* MgWRh6 (P4/mmm), vanadium-for-W substitution, 1 in 4: HSE average DOS within approximately ±0.4 eV of the Fermi level 0.548 states/eV per atom
* ErPd2Sn, (110) film, about 9 Å thick, with Y for the outermost Er: GGA-PBEsol average nearest-neighbour interatomic distance 2.783 Å, vertical distance between the top and bottom atoms 7.631 Å, nearest-neighbour distance from a substitution site to the rest of the slab 2.788 Å